First-principles data

Calculations on lead titanium tungsten oxide (Pb$_{27}$Ti$_{2}$WO$_{33}$) in No. 1 with r2SCAN+rVV10 (remark: the magnetic order is undecided) yield a largest atomic moment of 0.28 μB, a magnetisation of 0.01 T and a size of the spin polarisation at Fermi level of 3 %.
Calculations on CaFe2O4 in Cmcm with r2SCAN+U+rVV10 yield a largest atomic moment of 3.88 μB, a magnetisation of 0.00 T and a lead of parallel spins over the best other order of -113 meV per magnetic atom. Experimentally, CaFe2O4 (Pnma) has an ordered moment of 4 μB (for Fe, 4.2 K).